{"formula": "tin(IV) sulfide", "case": "2D form, parallel bilayer, S-on-Sn stacking", "xc": "rVV10", "ionization energy [eV]": 6.84}
{"formula": "platinum diselenide", "case": "2D form", "xc": "DFT (LDA)", "ionization energy [eV]": 5.90}
{"formula": "WSSe", "case": "2D form, 2L, θ = 180°, S atop Se", "xc": "DFT (PBE)", "remark": "doubtful", "ionization energy [eV]": 4.28}
{"formula": "Sc2SeTe2", "case": "2D form, 2L, θ = 180°, Te atop Se", "xc": "PBE+D3(BJ)", "remark": "doubtful", "ionization energy [eV]": 5.32}
{"formula": "boron phosphide", "case": "2D form, bilayer, parallel stacking, B over B", "xc": "r2SCAN+rVV10", "ionization energy [eV]": 4.99}
{"formula": "indium monosulfide", "case": "2D form", "xc": "hybrid DFT (HSE06)", "ionization energy [eV]": 6.95}
{"formula": "GeSb2S4", "case": "2D form", "xc": "rev-vdW-DF2", "remark": "doubtful", "ionization energy [eV]": 5.25}
{"formula": "manganese bismuth telluride (MnBi2Te4)", "case": "2D form, 180°-twisted bilayer, Te-on-Te stacking", "xc": "vdW-DF-cx", "ionization energy [eV]": 4.57}
{"formula": "BiSbSTe2", "case": "2D form, parallel bilayer, Te-on-Sb stacking", "xc": "optB88-vdW", "remark": "doubtful", "ionization energy [eV]": 5.13}
{"formula": "MoSeTe", "case": "2D form, parallel bilayer, Te-on-Se stacking", "xc": "HSE06@PBE", "remark": "doubtful", "ionization energy [eV]": 5.60}
{"formula": "ZrSSe", "case": "2D form, 2L, θ = 180°, S atop Se", "xc": "optB88-vdW", "remark": "doubtful", "ionization energy [eV]": 6.05}
{"formula": "boron nitride", "case": "2D form, 2L, θ = 180°, N-over-hollow registry", "xc": "hybrid DFT (HSE06)", "remark": "doubtful: the step to a band edge, which was taken from another method's bands, may not hold here", "ionization energy [eV]": 6.61}
{"formula": "lead diiodide", "case": "2D form", "xc": "SCAN", "ionization energy [eV]": 6.65}
{"formula": "PtSSe", "case": "2D form, bilayer, parallel stacking, Se over Se", "xc": "PBE+D3(BJ)", "remark": "doubtful", "ionization energy [eV]": 5.69}
{"formula": "Sb2SeTe2", "case": "2D form, parallel bilayer, Te-on-Sb stacking", "xc": "PBE+D3(BJ)", "remark": "doubtful", "ionization energy [eV]": 5.29}
{"formula": "zirconium(IV) sulfide", "case": "2D form, 2L, θ = 0°, S aligned over a deeper S atom", "xc": "SCAN", "ionization energy [eV]": 6.74}
{"formula": "Tl2O", "case": "sheet, two layers, turned 180°, Tl over Tl", "xc": "DFT (PBEsol)", "ionization energy [eV]": 4.65}
{"formula": "indium monotelluride", "case": "2D form, bilayer, 0° twist, Te at the hollow site", "xc": "optB86b-vdW", "remark": "doubtful", "ionization energy [eV]": 5.15}
{"formula": "MoSTe", "case": "sheet, two layers, parallel, S over Te", "xc": "PBE+D3(BJ)", "remark": "doubtful", "ionization energy [eV]": 3.30}
{"formula": "Cd2PCl", "case": "sheet, two layers, turned 180°, Cd over Cd", "xc": "hybrid DFT (HSE06)", "remark": "doubtful", "ionization energy [eV]": 4.81}
{"formula": "Ge2Sb2S5", "case": "sheet, two layers, turned 180°, S over a deeper S", "xc": "PBE0@PBE", "ionization energy [eV]": 5.87}
{"formula": "InSbSe2Te", "case": "2D form, 2L, θ = 180°, Te atop Se", "xc": "PBE+D3(BJ)", "remark": "doubtful", "ionization energy [eV]": 5.62}
{"formula": "Sb2Se2Te", "case": "2D form, bilayer, parallel stacking, Se over Se", "xc": "DFT (LDA)", "remark": "doubtful", "ionization energy [eV]": 4.66}
{"formula": "nickel dibromide", "case": "2D form", "xc": "DFT (LDA)", "ionization energy [eV]": 6.05}